Crystal; Space group; System; Theory; Remark; Energy of substitution [eV]
TiMoS2Se2; P3m1; P substituting for S (next to 3 Ti), 1 in 8; PET-OMAD-S (machine-learned potential); doubtful: it includes the strain energy of another functional's geometry; 2.17
Y5Ge3C; P63/mcm; Si substituting for Ge, 1 in 12; HSE06; doubtful: it includes the strain energy of another functional's geometry; 0.39
MnIn2S2Se2; Cm, #8; iron at the manganese position, 1 of 4 replaced; HSE06; doubtful; 0.78
Mg2CdHgSe4; I-42m, #121; bismuth at the selenium position, 1 of 16 replaced; TM; doubtful: it includes the strain energy of another functional's geometry; 2.83
CaPdNi3B; P6/mmm, #191; aluminum at the boron position, 1 of 6 replaced; PET-OMat-S (machine-learned potential); -; 1.28
Ca2Pd4SnGe3; C222, #21; gallium at the germanium position (4-fold site), 1 of 9 replaced; PBEsol; -; -0.27
magnesium germanium phosphide (MgGeP2); I-42d, #122; selenium at the magnesium position, 1 of 8 replaced; PET-OMat-S+D3(BJ) (machine-learned potential); -; 2.51
Au3Zn; P-6m2, #187; silver at the zinc position, 1 of 9 replaced; PBEsol; doubtful; 0.49
Zr4NbZn3; P4/mmm; V substituting for Nb, 1 in 4; MACE-MPA-0 (machine-learned potential); -; 0.12
La6Pd13Zn4; Im-3m; In substituting for Pd (6-fold site), 1 in 26; r2SCAN; -; 1.51
A15 V3Pd; -; niobium at the vanadium position, 1 of 24 replaced; PBEsol; -; 0.20
Zr6C2N; P-31m, #162; hafnium at the zirconium position, 1 of 18 replaced; PET-OMat-S (machine-learned potential); -; -0.07
2H-TaS2; P63/mmc; P substituting for S, 1 in 16; SCAN+rVV10; doubtful: the cells may differ in a second way, such as a distortion that only some of them made, so their differences needn't come from the stated change; 2.05
platinum monoboride (PtB); R-3m, #166; gallium at the boron position, 1 of 14 replaced; PET-MAD-S 1.6 (machine-learned potential); -; 0.40
ZrNb3N4; P-6m2; P substituting for N (next to 6 Nb), 1 in 16; r²SCAN+SOC; -; 3.35
D022 titanium trialuminide; -; lead at the aluminum position (site 1 of 2), 1 of 27 replaced; mBEEF; doubtful: it includes the strain energy of another functional's geometry; 1.31
InGa3PAs3; P1, #1; silicon at the arsenic position (next to 2 Ga and 2 In), 1 of 12 replaced; PBEsol; -; 1.36
ZrTe5; Cmcm; Sn substituting for Zr, 1 in 6; MACE-MPA-0+D3(BJ) (machine-learned potential); -; 3.48
MgCo; Fd-3m, #227; copper at the cobalt position (site 1 of 2), 1 of 12 replaced; PBEsol; -; 0.13
Nb2CN; P63/mmc, #194; boron at the carbon position, 1 of 8 replaced; PBEsol; -; 0.26
PtPd9Ag2; P4/mmm, #123; cadmium at the silver position, 1 of 4 replaced; vdW-DF3-opt2; doubtful: it includes the strain energy of another functional's geometry; -0.99
NbSnS3Se; P3m1, #156; antimony at the tin position (next to 6 S), 1 of 6 replaced; r²SCAN+D3(BJ); -; 1.29
Pd2AuAl; P4/mmm, #123; cadmium at the palladium position, 1 of 16 replaced; PBEsol; doubtful; 1.20
Ruddlesden-Popper Ba2ZrO4; -; cesium at the barium position, 1 of 10 replaced; PBEsol; -; 4.38
In2GaAl3Sb6; P1; Pb substituting for Al (site 1 of 2), 1 in 9; r2SCAN; doubtful; 1.23
HfCo2NiSi5; P3m1, #156; germanium at the silicon position (site 5 of 5), 1 of 20 replaced; r²SCAN+rVV10; -; 0.54
Ag3Cu2; P4mm, #99; platinum at the copper position (site 4 of 4), 1 of 16 replaced; PBEsol; -; -0.60
Nb5Te; C2/m; Se substituting for Te, 1 in 4; HSE06; -; -0.06
ε-indium monoselenide; P-6m2, #187; copper at the indium position (site 2 of 2), 1 of 16 replaced; HSE06; doubtful: it includes the strain energy of another functional's geometry; 1.95
B4 magnesium selenide; -; silver at the magnesium position, 1 of 24 replaced; r2SCAN; -; 3.82
Ti2WCuAl8; Amm2, #38; silicon at the aluminum position (next to 6 Al, 2 Cu, 2 Ti and 2 W), 1 of 24 replaced; BEEF-vdW; doubtful: it includes the strain energy of another functional's geometry; 0.28
LaInAl; P31m, #157; silver at the indium position, 1 of 9 replaced; PBEsol; -; 0.38